When CsPbBrCl2 (space group P4/mmm) is calculated with DFT-PBEsol, the lowest Γ-point phonon frequency excluding acoustic modes (imaginary reported as negative) is -33.62 cm⁻¹. We ran DFT-PBEsol on NbTi (space group Pm-3m, no. 221) (remark: without LO-TO splitting) and found that its highest optical phonon frequency at Γ is 219 cm⁻¹. We ran DFT-PBE on WC-type vanadium nitride (remark: without LO-TO splitting) and found that its highest optical phonon frequency at Γ is 583 cm⁻¹. We ran DFT-PBE on Mg3FeB8 (space group Cmmm) (+1.5% biaxial strain in the (001) plane, other dimensions held) and found that its mean density of states in a window of roughly ±0.4 eV centred on EF is 0.323 states/eV per atom, its spin polarization around the Fermi energy is -6.61 %, its maximum local spin moment is 1.893 μB, its strain-induced change in total energy is 4.453 meV per atom and its average of the two in-plane principal stresses (tension taken as positive) is 5.118 GPa.